Computed values

compound, symmetry, theory, remark, result, experiment
Zr3TiPd2, Amm2, DFT-HSE06, -, calculated bandgap 0.00 eV, -
NaRhS2, P-3m1, DFT-r2SCAN, -, calculated bandgap 1.22 eV, -
TaSiP, "P4/nmm, tetragonal", MACE-MPA-0 (machine-learned potential), -, bulk elastic modulus 154 GPa, -
mercuric fluoride, "Pnma, orthorhombic", WC, -, calculated lowest direct bandgap 0.952 eV, -
MgGeTe2, P63mc, rVV10, -, hole eff. mass (directional harmonic avg.) 0.368 m_0, -
Zr2SiAsTe2, "P-4m2, tetragonal", DFT (LDA), -, N(E) within ~0.2 eV of E_F 0.272 states/eV per atom, -
Cd8SSe7, P3m1, DFT-HSE06, -, calculated bandgap 1.59 eV, -
SrInAlTeSe3, "Aem2, orthorhombic", DFT-PBEsol, without LO-TO splitting, ω_max(Γ) 363 cm-1, -
ordered Rb0.5K0.5O, "C2/c, monoclinic", DFT (LDA), without LO-TO splitting, ω_max(Γ) 865 cm-1, -
barium oxide, "F-43m, cubic", DFT-PBEsol, -, formation energy -2.53 eV per atom, BaO (Fm-3m): formation enthalpy = -553.5 kJ/mol
InAl3TeSe3, "Cm, monoclinic", rev-vdW-DF2, -, formation energy -0.61 eV per atom, -
NbWS4, "P2/m, monoclinic", rVV10, -, N(E) within ~0.4 eV of E_F 0.496 states/eV per atom; highest Gamma-point phonon wavenumber of the calculated cell 385.7 cm-1, -
chalcopyrite BeGeN2, -, PET-OMat-S (machine-learned potential), without LO-TO splitting, ω_max(Γ) 742 cm-1, -
ordered CdSe0.5Te0.5, "Pmc2_1, orthorhombic", DFT-PBEsol, -, calculated bandgap 0.49 eV, -
Ga7N3Sb4, "R3, rhombohedral", DFT-HSE06, -, calculated bandgap 0.55 eV, -
TiWAl, "I4mm, tetragonal", DFT-PBEsol, -, formation energy -0.13 eV per atom, -
V5Ir, Cmmm, DFT-HSE06, -, N(E) within ~0.2 eV of E_F 0.482 states/eV per atom, -
TiAg2Sb, P4/mmm, PET-OMAD-S (machine-learned potential), -, C44 40.77 GPa; Poisson's ratio (Hill) 0.327; v_L (polycrystal) 4.180 km s⁻¹; S-wave velocity of the polycrystalline material 2.118 km s⁻¹; Debye temperature (elastic) 269.7 K, -
AuInTe2, "P-4m2, tetragonal", DFT-PBEsol, -, formation energy -0.17 eV per atom, -
In4Al3As2P5, "R3m, rhombohedral", vdW-DF, -, m_e* 0.10 m_0, -
HfRhNiSn, "F-43m, cubic", DFT-r2SCAN, -, atomic volume 16.1 Å³/atom, -
CaMg2PAs, "P3m1, trigonal", PET-MAD-S 1.6 (machine-learned potential), -, atomic volume 22.4 Å³/atom, -
TiMoN2, P312, DFT-PBEsol, -, calculated bandgap 0.00 eV, -
TaPd, "P4/mmm, tetragonal", DFT-PBEsol, -, directionally averaged resistivity–mean free path product 7.250 10⁻¹⁶ Ω m²; resistivity–mean free path product in the basal plane 7.072 10⁻¹⁶ Ω m²; ρ_0 × λ (∥ c) 7.635 10⁻¹⁶ Ω m²; Poisson's ratio (Hill) 0.332; v_L (polycrystal) 4.779 km s⁻¹; S-wave velocity of the polycrystalline material 2.396 km s⁻¹, -